Simulation summary

*HCHO → *CH₂ + *O on CH₂CHCHCH₂*-precovered Ru(0001), 2.0 CH₂CHCHCH₂* nm⁻², 1.02 nm² surface supercell / harmonic transition-state theory on optB88-vdW//rev-vdW-DF2 (remark: the same calculation in rev-vdW-DF2 missed its lab check on clean surfaces' barriers; any barrier to entering the layer is left out) / log10 of the reactive sticking coefficient at 300 °C, neglecting site blocking by the layer: 0.0